Simulation summary

Q: What does r2SCAN+U give for CsF8Pu2 (C2/m, No. 12)?
A: The number of electrons in occupied 5p states per Cs atom is 5.9, the occupied Cs 5p band center relative to the Fermi level is -7.28 eV, the number of electrons in occupied 6d states per Pu atom is 1.0, the occupied Pu 6d band center relative to the Fermi level is -6.01 eV, the number of electrons in occupied 5f states per Pu atom is 4.8 and the occupied Pu 5f band center relative to the Fermi level is -2.25 eV.

Q: What does r2SCAN+rVV10 give for LaYS3 (Pnma)?
A: The number of electrons in occupied 5d states per La atom is 1.7, the number of electrons in occupied 4f states per La atom is 0.2, the DOS-weighted average of E − E_VBM over occupied La 4f states is -1.34 eV, the number of electrons in occupied 4d states per Y atom is 1.8, the number of electrons in occupied 3p states per S atom is 4.8 and the DOS-weighted average of E − E_VBM over occupied S 3p states is -1.76 eV.

Q: What does r2SCAN give for Ca2Ga3Pt4Sb (P-4m2, No. 115)?
A: The number of electrons in occupied 5d states per Pt atom is 9.1, the occupied Pt 5d band center relative to the Fermi level is -3.69 eV, the number of electrons in occupied 4s states per Ga atom is 1.3, the occupied Ga 4s band center relative to the Fermi level is -6.91 eV, the number of electrons in occupied 4p states per Ga atom is 2.4 and the occupied Ga 4p band center relative to the Fermi level is -3.59 eV.

Task: estimate the r2SCAN result for ErGePt (Pnma, No. 62).
Answer: number of electrons in occupied 5d states per Er atom 2.1, occupied Er 5d band center relative to the Fermi level -3.04 eV, number of electrons in occupied 5d states per Pt atom 8.9, occupied Pt 5d band center relative to the Fermi level -3.87 eV, number of electrons in occupied 4s states per Ge atom 1.4 and occupied Ge 4s band center relative to the Fermi level -9.26 eV